DFT results

- amorphous InGaZnO4 quenched at 270 K/ps, O atom (of a hydroxyl; neighbours Ga at 1.94 Å (which has 5 O), Zn at 2.05 Å (5 O); H at 0.967 Å; 0.97 Å from the defect) at interstitial H (charge -1; as a hydroxyl; nearest metals Zn at 2.4 Å, Ga at 2.4 Å, Ga at 2.8 Å, Ga at 3.4 Å and Ga at 3.6 Å): HSE06 on r2SCAN geometries (remark: such values missed their lab check; a learned potential made the glass; metals trap two of the electrons, and in HSE06 such forms are almost never as stable as charge +1; includes a lasting rearrangement of the glass) ¹⁷O QCC (C_Q) -6.40 MHz, electric-field-gradient (EFG) asymmetry η 0.80
- gaseous MoHCp(CO)3, N2 bath gas at 100 Pa, reactant at 10 Pa: unimolecular rate theory on ωB97M-V//PBE0-D3(BJ) (remark: this method missed its lab check on main-group rates; a ground state's spin is unsure) log10 of an upper bound on the total one-step unimolecular decomposition rate in s⁻¹ at 100 °C -10.3, log10 of an upper bound on the total one-step unimolecular decomposition rate in s⁻¹ at 200 °C -4.3, log10 of an upper bound on the total one-step unimolecular decomposition rate in s⁻¹ at 300 °C -0.5, log10 of an upper bound on the total one-step unimolecular decomposition rate in s⁻¹ at 400 °C 2.2, temperature giving an upper bound of 0.01 s⁻¹ on the total first-order rate constant for one-step unimolecular decomposition 255 °C
- amorphous SiO2 with 4.1 OH per nm², reaction O-H* + HfCp(NMe2)3 → O-Hf(C5H5)(NMe2)2* + HNMe2 (HfCp(NMe2)3 = (cyclopentadienyl)tris(dimethylamido)hafnium) at a full inhibitor layer of (dimethylamino)trimethylsilane (bound by SiMe3(NMe2) + H* → SiC3H9* + C2H7N; 2.8 per nm²), 1.45 nm² cell: ωB97M-V//r2SCAN+rVV10 (remark: not checked against measurements; a spectator ligand has slipped on or left its metal; one patch of a glass that a learned potential made; the slab has a lower form) energy of the adsorbed products relative to the separated reactants 0.85 eV
- NO_ads on rhodium (211): rev-vdW-DF2 minimum adsorbate–surface N–Rh distance 1.93 Å, adsorbate N–O bond length 1.19 Å
- clean Ru(0001) surface, reaction [C2H5O]* + Ru(tmm)(CO)3 → [C2H5O]Ru(tmm)(CO)2* + CO (Ru(tmm)(CO)3 = tricarbonyl(trimethylenemethane)ruthenium) at a full inhibitor layer of ethanol (bound by EtOH → C2H5O* + ½ H2; 5.7 per nm²), less one molecule per cell,, A = 1.57 nm² per cell: optB88-vdW//r2SCAN+rVV10 (remark: not checked against measurements; the top may be a constrained point on the way into the layer) TS energy relative to separated reactants -0.08 eV
- AlF* + H* → Al* + HF* on the W(110) surface: RPBE//rev-vdW-DF2 (remark: this method puts whole depositions too far uphill) ΔE_rxn (species adsorbed separately) 2.50 eV
- antipolar Pbca ZrO2 co-doped with 6.25% Al and 6.25% Ga on the cation sublattice and charge-compensated by 3.12% vacancies on the O sublattice, fully relaxed, single Zr28Al2Ga2O62 SQS: HSE06 on r2SCAN+rVV10 geometries (remark: not checked against measurements; the polar phase is strongly distorted) top of the occupied states relative to that of the polar Pca2_1 phase, anion-aligned 0.02 eV, conduction-band offset relative to the polar Pca21 phase (anion-aligned) -0.10 eV
- Cu(acac)2 adsorbed on Al-terminated θ-CuAl2(001) precovered with 2.7 C2H5 per nm², 1.83 nm² cell, acac: acetylacetonate: rev-vdW-DF2 (remark: the surface itself rearranges; a bond is so stretched that an adsorbate may be little more than its pieces; it may split as it lands) net Bader charge of the adsorbate -3.46 e, adsorbate-induced work function change -0.63 eV, harmonic ν_max of the adsorbate 3100 1/cm
- a-Si2N2O, reaction Si-N + H2O → Si-OH + H-N of one molecule with one Si-N bond, product state at one 1.79 Å bond chosen for a low-energy transition state, attacked Si bonded to 4 N, leaving N bonded to 3 Si at 93° and 156° to that bond: r2SCAN+rVV10 (remark: a learned potential made the glass) partial charge of the attacked silicon from Bader analysis 3.12 e, atoms-in-molecules (AIM) net charge of the leaving nitrogen -1.99 e, Bader charge q of the O from the incoming molecule -1.47 e, partial charge (Bader) on the transferred H 0.45 e
- Cl-covered Si(001)-2×1, strained by +3.0% in its plane, reaction H(g) + Cl* → HCl(g) (abstraction by a radical) at a surface Si atom, 2.51 nm² cell: RPBE//r2SCAN+rVV10 (remark: not checked against measurements) pre-reaction adsorption energy, negative when bound 0.07 eV, reaction energy with both reactants and products at infinite separation -0.70 eV, reaction energy excluding product desorption (separated reactants to adsorbed products) -0.66 eV, energy required to desorb the gaseous product -0.04 eV
- gas-phase ion-pair formation e⁻ + Mg(NH2)(OtBu) → Mg(OtBu)⁺ (rearranged) + NH2⁻ + e⁻: r2SCAN-D4//ωB97X-D3(BJ) (remark: not checked against measurements) thermodynamic threshold (T = 0 K) 9.85 eV
- rutile TiO2 with 2 Ga for Ti and 1 O vacancy in 8 formula units, lowest arrangement found, (110) film at -2% biaxial strain, space group Cm, the ideal rutile cell's axes a ≤ b, single domain at 0 K and fixed strain: r2SCAN+rVV10 with PBEsol's Born charges and ε∞ (remark: this method missed its lab check; for one orientation of the dopants; undoped rutile TiO2 comes out much too soft) out-of-plane dielectric constant between fields of ±1 MV/cm 111, induced OOP polarization at 1 MV/cm (dielectrically stiffer sense) 9.65 μC/cm², ESD (1 MV/cm, field normal to film, stiffer sense) 4.74 J/cm³
- gas-phase reaction [Li(OEt)]2 → 2 Li(OEt): a collision-limit estimate on ωB97M(2)//PBE0-D3(BJ) (remark: not checked against measurements) log10 of the upper limit to the high-pressure-limit rate constant (s⁻¹) at 200 °C -7.5, log10 of the upper limit to the high-pressure-limit rate constant (s⁻¹) at 300 °C -2.9, log10 of the upper limit to the high-pressure-limit rate constant (s⁻¹) at 400 °C 0.3
- B(NH2)(OH)–NHB(NH2)2 molecule in water, pre-attack state, target bond denoted by the dash: ωB97M-V/SMD//B3LYP-D4 Wiberg bond index (WBI) for the B-N bond to the departing group 1.01, intrinsic atomic orbital partial charge on the central boron atom 0.83 e, IAO-derived partial atomic charge on the N being displaced -0.87 e, energy of the highest occupied molecular orbital -9.038 eV, LUMO energy (may be a diffuse state) 0.592 eV
- amorphous phase of In-Ga-Zn-O with 2:1:1 cation stoichiometry, In atom (bonded to 6 O; 3.91 Å from the defect) at an O vacancy (charge 0; the missing O was bonded to 2 In and 2 Zn; nearest metals Zn at 1.6 Å, In at 1.9 Å, In at 2.2 Å, Zn at 2.4 Å and In at 3.5 Å): LAK on r2SCAN geometries (remark: such values missed their lab check, which had only other elements; a learned potential made the glass; the sign means little, as η is near 1) ¹¹⁵In quadrupolar coupling constant C_Q 227 MHz
- clean Pt(111) surface, one impact of a neutral 6.8 eV Xe atom, incidence angle 30° from the surface normal, impact parameters 1.11 and 1.77 Å to two top-layer Pt atoms, slab at 0 K, depth measured from the topmost host atom, positive inward: r2SCAN molecular dynamics (remark: one trajectory, not a mean) kinetic energy (KE) of the substrate atoms at a simulation time of 1.3 fs 0.00 eV, kinetic energy (KE) of the substrate atoms at a simulation time of 24 fs 0.00 eV, kinetic energy (KE) of the substrate atoms at a simulation time of 44.4 fs 0.00 eV, kinetic energy (KE) of the substrate atoms at a simulation time of 65 fs 0.00 eV, kinetic energy (KE) of the substrate atoms at a simulation time of 86.3 fs 0.04 eV, kinetic energy (KE) of the substrate atoms at a simulation time of 117.8 fs 1.48 eV
- clean Ru(0001) vs. β-Si3N4(0001) (6.0 OH/nm², 6.0 NH/nm²), initial uptake of tricarbonyl(trimethylenemethane)ruthenium after the inhibitor bis(dimethylamino)dimethylsilane (100 Pa; a full layer wherever it stays), 10 Pa precursor partial pressure: transition-state theory on rev-vdW-DF2//r2SCAN+rVV10 (no better than guessing on published processes) (remark: this method missed its lab check on sticking probabilities; first steps on ideal surfaces, not a film's selectivity; the slab has a lower form; this approach missed its lab check on selectivity; uptake on Ru(0001) may be too high; uptake on hydroxylated Si3N4 may be too high) log10 of the uptake rate on Ru(0001) over that on hydroxylated Si3N4 at 150 °C 2.4
- thermal atomic layer deposition of RhSi from cyclopentadienylrhodium dicarbonyl and then SiH2Cl2 on the silicon-terminated RhSi(011) surface (MnP structure, b < a < c), doses: 10 Pa for 2 s then 100 Pa for 10 s, with 5 s purges: a mean-field microkinetic model on rev-vdW-DF2 (worse than guessing on published processes) (remark: this model missed its lab check; the model has no sink for the precursor's carbon, so any that stays limits growth; some by-products' volatility is assumed; the precursor may go on decomposing, so the real window may end far lower; the film may be impure) lower limit of the ALD temperature window (scanned from 50 to 400 °C) 325 °C
- isolated neutral Cr–Re atom pair, lowest electronic state obtained, classical binary collision, repulsive part of the potential only, energy in the centre-of-mass frame: scalar-relativistic PBE0 (remark: not checked against measurements) diffusion cross-section Q⁽¹⁾ at E = 100 eV 3.83 Å², diffusion cross-section Q⁽¹⁾ at E = 300 eV 2.57 Å², diffusion cross-section Q⁽¹⁾ at E = 1000 eV 1.52 Å², diffusion cross-section Q⁽¹⁾ at E = 3000 eV 0.835 Å²
- amorphous Al2O3 with 7.2 OH per 100 Å² of surface, reaction Hf(NO3)4 → Hf(NO3)3* + NO3*, A = 1.11 nm² per cell: HSE06-D3(BJ)//r2SCAN+rVV10 (remark: not checked against measurements; one patch of a glass that a learned potential made; other bonds change too; the slab has a lower form) ΔE, separated reactants → adsorbed products, annealed surface -1.78 eV
- amorphous phase of In-Ga-Zn-O with 5:1:6 cation stoichiometry, In atom (with a share of the trapped electrons; neighbours O at 2.18, 2.22, 2.24 and 2.34 Å; nearest metal Zn at 2.73 Å; 2.71 Å from the defect) at interstitial H (charge -1; as a hydroxyl; nearest metals Zn at 2.3 Å, Zn at 2.4 Å, In at 2.7 Å, In at 2.7 Å and In at 3.1 Å): LAK ΔSCF on r2SCAN geometries (remark: not checked against measurements; a learned potential made the glass; metals trap two of the electrons, and in HSE06 such forms are almost never as stable as charge +1; includes a lasting rearrangement of the glass; without the cell's charged background, about 0.2 eV higher per unit of positive charge) In 3d chemical shift in binding energy, referenced to the average of all In sites in the defect-free film -0.13 eV
- aqueous reaction with reactants H2O2 and GeHF(GeH3)2 and products H2O and GeF(OH)(GeH3)2, 1 M undissociated species in pure water, implicit solvent only: DLPNO-CCSD(T)/CBS//B3LYP-D4 plus ωB97M-V/SMD solvation (remark: checked against only a few measurements) ΔG of reaction (25 °C) -385.6 kJ mol⁻¹
- gas-phase dissociation BCl(OtBu) → BCl + OtBu: ωB97M-V//ωB97X-D3(BJ) (remark: not checked against measurements) bond dissociation energy at 0 K 4.11 eV
- NiAl(110) (clean surface), O atom (bonded to 2 Al and Ni of the surface; one of 2 alike) of reacted O2 (split into 2 × O (on Al and Ni)), adsorption density 1.08 nm⁻²: RPBE ΔSCF on r2SCAN+rVV10 geometries (remark: its lab check passed, but had no case like this; other products may be lower) EB(O 1s) (EF = 0, calibrated to one experimental line) 529.75 eV
- MoHCp adsorbed on Mo(111): r2SCAN+rVV10//rev-vdW-DF2 (remark: the same calculation in rev-vdW-DF2 missed its lab check) energy of formation from Mo(s), CH4(g) and H2(g) 3.27 eV
- zinc-blende CdS, interstitial C atom, chemical potentials referenced to the elemental phases: r2SCAN with HSE06 band edges (remark: a lower state may be missing; not checked against measurements) defect formation enthalpy with the Fermi energy at midgap 4.66 eV, most stable charge state with the Fermi level at midgap 1 e
- the gas-phase dissociative electron attachment e⁻ + ZnMe(OEt) → Zn(OEt) + CH3⁻: ωB97M-V//ωB97X-D3(BJ) (remark: not checked against measurements) thermodynamic threshold (T = 0 K) 3.20 eV
- otherwise uncovered (11-20) surface of GaN, reaction NH3(g) + CH3* → NH2* + CH4(g) (exchange with a surface group; the molecule's H atom bonds to the surface group's C atom, and the rest of the molecule stays on the surface) at a surface Ga atom, H on an adjacent N, 1.14 nm² surface cell: r2SCAN+rVV10 (remark: not checked against measurements) pre-reaction adsorption energy, negative when bound -1.82 eV, reaction energy with both reactants and products at infinite separation 0.19 eV
- gaseous TiCpMe3, name: (cyclopentadienyl)trimethyltitanium: ωB97M-V//ωB97X-D3(BJ) change in cation energy upon geometry optimization from the neutral structure (cation rearranges) -2.99 eV, change in anion energy upon geometry optimization from the neutral structure -0.43 eV
- substrate-free HfO2 film with a thickness of 8 cation layers, cut parallel to the (100) plane of the polar Pca21 crystal, polar axis ∥ c, double-sided H2O adsorption at 2 per 25 Å² per face: r2SCAN+rVV10 (remark: not checked against measurements) mean d(M–O_2c) at the surface 2.01 Å, average Bader charge of 2-fold coordinated surface O -1.26 e, mean d(M–O_3c) at the surface 2.12 Å, average Bader charge of 3-fold coordinated surface O -1.33 e, average bond length of surface OH bridging 2 metal atoms 2.19 Å, average Bader charge on surface OH groups coordinated to 2 metal atoms -0.70 e
- the gas-phase dissociation TiOF → TiO + F: PBE0-D3(BJ)//ωB97X-D3(BJ) (remark: not checked against measurements) bond dissociation energy at 0 K 5.68 eV
- gas-phase dissociative electron attachment e⁻ + SiMe3(iPr) → SiMe2(iPr) + CH3⁻: r2SCAN-D4//ωB97X-D3(BJ) (remark: not checked against measurements) thermodynamic threshold (T = 0 K) 3.75 eV